Calculated properties

Crystal & Space group & Case & Method & Remark & E − E(Cm order, 56% unlike pairs) [meV per atom] \\
\hline
MgZnO2 & Cm & Cm order with 50% unlike pairs & HSE06 & doubtful: it includes the strain energy of another functional's geometry & 0.448 \\
monoclinic ordered In$_{0.5}$Ga$_{0.5}$As & Cm & Cm order with 39% unlike pairs & PBEsol & - & 3.689 \\
GaAlSb2 & Cm & - & SCAN & doubtful: it includes the strain energy of another functional's geometry & -0.295 \\